DFT results

Ga-Zn-O in the amorphous phase (Ga:Zn at. ratio 5:1), Ga atom (neighbours O at 1.82, 1.83 and 1.89 Å; nearest metal Ga at 2.72 Å; 1.71 Å from the defect) with the most spin in its sphere at an O vacancy (charge +1; the missing O was bonded to 3 Ga; nearest metals Ga at 1.6 Å, Ga at 1.7 Å, Ga at 2.6 Å, Ga at 3.3 Å and Ga at 3.4 Å); HSE06 on r2SCAN geometries (remark: a learned potential made the glass; the structure isn't a minimum in HSE06; this form is never the stable one in HSE06); s-projected atomic spin population (PAW sphere): 0.054 electrons; p contribution to the atom's net spin in its projector augmented-wave (PAW) sphere: 0.095 electrons; d spin density integrated over the atom's PAW sphere: 0.012 electrons
MgRh6As4 [P-6m2], r2SCAN structure; r2SCAN + spin-orbit coupling; ρ₀λ product along a (constant mean free path approximation): 23.9 ×10⁻¹⁶ Ω m²; resistivity–mean free path product for transport along c, constant-λ approximation: 23.8 ×10⁻¹⁶ Ω m²; ρ0λ from the directionally averaged conductivity in the constant-mean-free-path approximation: 23.9 ×10⁻¹⁶ Ω m²
Al-doped HfO2/SiO2 on Si(001), Si dangling bond (backed by two Si and one O) (charge +1; 1.0 Å into the Si from the Si/SiO2 interface at the channel's lower face; nearest its centre are Si at 0.0 Å, O at 1.6 Å and Si at 2.3 Å) in a stack; PBEsol on HSE06 geometries (remark: atoms' shifts narrowly missed their lab check; one small model of the interface); defect-induced ΔEB(O 1s) (initial state, averaged over 2 atoms 4.2 Å from the defect center): 0.33 eV
β-Si3N4, gold-on-silicon substitution (Au_{Si}), charge 0, spin 1/2, about C1 symmetry; DD-PBE0 on HSE06 geometries (remark: the ground state is unsure); integrated spin density summed over all Au sites: 0.28 electrons; integrated spin density summed over all N sites: 0.68 electrons; integrated spin density summed over all Si sites: 0.04 electrons
Cl occupying the oxygen site in amorphous 3:2:1 In-Ga-Zn oxide, at an O site originally bonded to Ga at 1.82 Å, Zn at 1.88 Å, In at 2.14 Å; HSE06 (relaxed in HSE06) (remark: a learned potential made the glass; not checked against measurements; one site in one model); trap depth Ec − Et (+/-): -0.94 eV
gaseous tris(N,N'-diisopropylformamidinato)indium (In(iPr-fmd)3), C atom (bonded to H and 2 N; one of 3 alike), isolated molecule; r2SCAN on r2SCAN+rVV10 geometries; ground-state Bader charge of C: 1.24 e; final-state partial charge on C from Bader analysis, including the charge of the core hole: -0.18 e
bare Mo(110) versus amorphous Si3N4 with 4.3 NH2 and 4.3 NH per nm², initial uptake of MoCl5 after the inhibitor 2,2,6,6-tetramethyl-3,5-heptanedione (enol) (100 Pa; a layer with a one-molecule gap in each cell wherever it stays), precursor at 10 Pa; transition-state theory on r2SCAN+rVV10 (no better than guessing on published processes) (remark: this method missed its lab check on sticking probabilities; first steps on ideal surfaces, not a film's selectivity; one patch of a glass that a learned potential made; the slab has a lower form; this approach missed its lab check on selectivity; uptake on Mo(110) may be too high; uptake on Si3N4 may be too high); log10[uptake rate on Mo(110) / uptake rate on Si3N4] at 250 °C: 0.0; log10[uptake rate on Mo(110) / uptake rate on Si3N4] at 400 °C: 0.1; log10[uptake rate on Mo(110) / uptake rate on Si3N4] at 550 °C: 0.5
F–Sn pair (neutral atoms, isolated), lowest electronic state found, the interaction energy over the bare nuclei's repulsion; scalar-relativistic r2SCAN (remark: not checked against measurements); Coulomb screening function at an internuclear distance of 1.1 Å: 0.00734; Coulomb screening function at an internuclear distance of 1.2 Å: 0.00440; Coulomb screening function at an internuclear distance of 1.3 Å: 0.00234; Coulomb screening function at an internuclear distance of 1.4 Å: 0.000931; Coulomb screening function at an internuclear distance of 1.5 Å: -2.38e-05; Coulomb screening function at an internuclear distance of 1.6 Å: -0.000657
Pca21-phase Hf0.5Zr0.5O2 with aluminum on 6.25% of its cation sites, 1.56% of its O sites vacant to compensate and a further 1.56% vacant without compensation, stress-free, one quasi-random Hf15Zr15Al2O62 cell; r2SCAN+rVV10; crystal density: 7.998 g/cc; effective polar vibrational mode frequency: 295 cm⁻¹
gas-phase reaction MoOF → MoO + F; a collision-limit estimate on CCSD(T)//PBE0-D3(BJ) with Lindemann falloff (remark: not checked against measurements); log10 of the upper-bound first-order rate constant (s⁻¹) at 300 °C under 100 Pa of N2: -43.2
OsO⁻ formation by electron attachment to gas-phase OsOCl with loss of a neutral chlorine atom; CCSD(T)//ωB97X-D3(BJ) (remark: not checked against measurements; some of this molecule's thresholds have a large triples correction); thermodynamic threshold (T = 0 K): 2.53 eV
OH⁻-induced splitting of Si(OH)2F-OSi(OH)3 (SiO2 model cluster) at its Si–O bond under aqueous conditions, 2 further explicit waters, etchant at 1 mol/L, an alternative to the lowest path found, associative path; LC-ωPBE-D3(BJ)/SMD//B3LYP-D4 (remark: this method missed its lab check); Gibbs free energy barrier at 25 °C (largest rise from the reactants or any preceding minimum): 44.1 kJ/mol
clean Pt(111), reaction aniline → C6H6N* + H* (by C-H scission), 1.07 nm² cell; rev-vdW-DF2//r2SCAN+rVV10 (remark: not checked against measurements; its electronic state is in doubt); annealed-surface reaction energy, separated reactants to adsorbed products: -1.25 eV
He–Ar pair (neutral atoms, isolated), lowest electronic state found, head-on collision, by centre-of-mass energy; scalar-relativistic LDA (remark: the same calculation in r2SCAN missed its lab check on noble gases' repulsion below 80 eV); r_min(E = 1 eV): 1.818 Å; r_min(E = 3 eV): 1.541 Å; r_min(E = 10 eV): 1.199 Å; r_min(E = 30 eV): 0.847 Å; r_min(E = 100 eV): 0.545 Å; r_min(E = 300 eV): 0.3579 Å
F on O's site in amorphous In-Ga-Zn oxide (In:Ga:Zn = 2:1:1), at an O site originally bonded to In at 2.02 Å, In at 2.06 Å, In at 2.12 Å, Fermi level at the conduction band minimum, against ½F2 and ½O2; DD-PBE0 (remark: a learned potential made the glass; not checked against measurements; one site in one model); formation energy in charge state +1: -1.12 eV
NiAl(110) surface carrying 4.3 adsorbed sulfur atoms per nm², with no adsorbates beforehand, 0.92 nm² cell; rev-vdW-DF2//r2SCAN+rVV10 (remark: r2SCAN+rVV10 missed its lab check on level shifts); work function: 5.15 eV; work function change upon surface modification: 0.27 eV
P substituting for one Ti atom at a depth of 4.2 Å in Al-terminated γ-TiAl(110), indices of the four-atom cell; RPBE on rescaled rev-vdW-DF2 geometries (remark: the same calculation in rev-vdW-DF2 missed its lab check on pure metals); substitution energy of P for Ti (P referenced to gas-phase PH3 minus 3/2 H2, Ti to solid Ti): 0.00 eV
amorphous SiO2 with 4.1 OH per nm², etch step (*O)2SiF2 + HF(g) → (*O)SiF3 + *OH (HF breaking the Si-O back bond, with a neighbouring group of the surface as the proton's relay; once the site has reacted with 1 HF), at a site where one Si atom starts bonded to F at 1.57, F at 1.58, O at 1.59, O at 1.61 Å, 1.45 nm² cell; transition-state theory on rev-vdW-DF2//r2SCAN+rVV10 (remark: r2SCAN+rVV10 missed its lab check on barriers; a lower path may exist; one patch of a glass that a learned potential made; one site of one small amorphous model; the surface is metastable, as it has a lower form); log10 of the pseudo-first-order rate constant in s⁻¹ per free site, from the gas at 1 Torr and 25 °C: -19.7; log10 of the pseudo-first-order rate constant in s⁻¹ per free site, from the gas at 1 Torr and 250 °C: -10.1; log10 of the pseudo-first-order rate constant in s⁻¹ per free site, from the gas at 1 Torr and 600 °C: -4.9; log10 k (k in s⁻¹) at 25 °C, starting from the adsorbed state: -19.1; log10 k (k in s⁻¹) at 250 °C, starting from the adsorbed state: -5.4; log10 k (k in s⁻¹) at 600 °C, starting from the adsorbed state: 1.8
solid Ti(C11H19O4)2(NEt2)2 (C11H19O4 has SMILES CC(C)(C)OC(=O)C=C([O-])OC(C)(C)C), molecular crystal, space group P-1, 4 formula units per primitive cell, an ordered model of a disordered crystal; rev-vdW-DF2; mean Ti-O bond length: 2.069 Å; mean Ti-N bond length: 1.936 Å; shortest intermolecular O···H distance: 2.31 Å; shortest intermolecular C···H distance: 2.66 Å; shortest intermolecular hydrogen–hydrogen contact distance: 2.16 Å
CCHCHCHCCHCHC* on O-precovered Rh(111), 6.0 O nm⁻², 1.01 nm² cell; rev-vdW-DF2 (remark: the layer rearranges into a higher form than its reference, and a lower one may exist); net QTAIM charge on the adsorbate: -0.61 e; ΔWF on adsorption: -1.22 eV; maximum harmonic vibrational wavenumber of the adsorbate: 3078 cm⁻¹
Ta/Ru(0001) (single adatom); RPBE (remark: the same calculation in r2SCAN+rVV10 missed its lab check on metal adatoms); adsorption energy relative to the free atom (negative = bound): -7.211 eV
bilayer-stepped 4H-SiC(0001), otherwise H-saturated, reaction H(g) + SiH3* → SiH2* + H2(g) (abstraction by a radical) at a surface C atom at a step's edge, a neighbouring C bears H, 2.62 nm² cell; rev-vdW-DF2//r2SCAN+rVV10 (remark: not checked against measurements); energy change on going from the separated reactants to the separated products: -0.87 eV; energy change from separated reactants to products still adsorbed on the surface: -0.90 eV; desorption energy E_des (gaseous product): 0.03 eV
bare (-111) surface of monoclinic ZrO2, surface O atom (bonded to H and 2 Zr; 0.1 Å above the adsorbate-free surface's top heavy atom) beside reacted hexafluoroacetylacetone (enol) (split into C5HF6O2 (on Zr) and H (on O)), coverage 0.75 per nm²; HSE06 ΔSCF on r2SCAN+rVV10 geometries (remark: its lab check passed, but had no case like this; other products may be lower); O 1s binding energy (referenced to the vacuum level of the adsorbate-free surface, calibrated to one measured line): 536.71 eV; O 1s core-level shift with respect to the substrate line: 1.53 eV
Al(CH3)3(ads) → Al(CH3)2(ads) + CH3(ads) on mixed-terminated (Al/Sc) Al3Sc(111); optB88-vdW//rev-vdW-DF2 (remark: the same calculation in rev-vdW-DF2 missed its lab check); activation energy (Ea) relative to the adsorbed reactant state: 0.25 eV; energy of the activated complex relative to the reactant in the gas phase: -0.86 eV